tetragonal Zn2SnO4 (space group P4122), Cl-for-O substitution (Cl(O)), Wyckoff site 8d, coordinated by 3 Zn and 1 Sn at an average distance of 2.04 Å / DFT-r2SCAN / d_min(Cl–Zn), q = +1: 2.36 Å / distance of the Cl atom from the lattice site, charge +1: 0.33 Å